First-principles data

Within transition-state theory on r2SCAN+rVV10, tetrakis(tert-butoxo)hafnium adsorbed on bare TiN(100) surface (surface cell area 1.78 nm²) (remark: not checked against measurements) is found to have a Arrhenius activation energy of molecular desorption (250 °C) of 3.66 eV, a log10 of the prefactor of molecular desorption in s⁻¹ (250 °C) of 25.3, a log10 of the rate constant of molecular desorption in s⁻¹ (150 °C) of -18.3, a log10 of the rate constant of molecular desorption in s⁻¹ (250 °C) of -10.0, a log10 of the rate constant of molecular desorption in s⁻¹ (350 °C) of -4.3 and a log10 of the rate constant of molecular desorption in s⁻¹ (450 °C) of -0.3. Within optB88-vdW//r2SCAN+rVV10, the reaction HfCl4 → HfCl3* + Cl* at a full inhibitor layer of 1,2,4-triazole (bound by triazole + OH* → C2H2N3* + H2O; 4.2 per nm²) on a-HfO2 slab with 6.7 surface OH per nm² (surface cell area 1.19 nm²) (remark: not checked against measurements; one patch of a glass that a learned potential made) is found to have a transition-state energy (relative to the separated reactants) of 0.76 eV, an activation barrier (from the adsorbed state) of 2.21 eV, a shift of the transition-state energy by the inhibitor (inhibited less uninhibited surface, each at its best site) of 2.76 eV and a reaction energy (from the separated reactants to the adsorbed products) of -0.10 eV. TiI4 adsorbed on a full inhibitor layer of aniline (bound by aniline → C6H6N* + ½ H2; 5.4 per nm²), less one molecule per cell, on Cu (111), bare (surface cell area 1.48 nm², p = 10 Pa) was studied in transition-state theory on optB88-vdW//r2SCAN+rVV10 (remark: not checked against measurements; with estimated vibrations), where its log10 of the equilibrium fractional coverage by the intact molecule, ignoring reactions (400 °C) equals -9.7. Bis(ethylcyclopentadienyl)ruthenium adsorbed on a full inhibitor layer of (3-aminopropyl)triethoxysilane (bound by APTES + H* → SiC7H18NO2* + C2H6O; 0.7 per nm²) on SiOCH, modeled as methylated amorphous SiO2 with 2.8 Si-CH3 and 1.4 OH per nm² (surface cell area 1.45 nm²) was studied in transition-state theory on optB88-vdW//r2SCAN+rVV10 (remark: not checked against measurements; one patch of a glass that a learned potential made; the slab may have a lower form; with estimated vibrations), where its Arrhenius activation energy of molecular desorption (250 °C) equals 1.02 eV, its log10 of the rate constant of molecular desorption in s⁻¹ (150 °C) equals 6.1, its log10 of the rate constant of molecular desorption in s⁻¹ (250 °C) equals 8.4 and its log10 of the rate constant of molecular desorption in s⁻¹ (350 °C) equals 10.0. Within transition-state theory on rev-vdW-DF2//r2SCAN+rVV10, tris(dimethylamino)silane adsorbed on a full inhibitor layer of aniline (bound by aniline → C6H6N* + ½ H2; 2.7 per nm²) on W (110), bare (surface cell area 1.48 nm², p = 10 Pa) (remark: not checked against measurements; with estimated vibrations) is found to have a log10 of the equilibrium fractional coverage by the intact molecule, ignoring reactions (250 °C) of -8.1. Within optB88-vdW//r2SCAN+rVV10, the reaction CoCp2 → C10H9Co* + H* (by C-H scission; CoCp2 = bis(cyclopentadienyl)cobalt) at a full inhibitor layer of acetylacetone (enol) (bound by Hacac → C5H7O2* + ½ H2; 2.5 per nm²) on bare Ru(0001) (1.57 nm² cell) (remark: not checked against measurements; the inhibitors move aside, over an unknown barrier) is found to have a reaction energy (from the separated reactants to the adsorbed products) of -0.56 eV.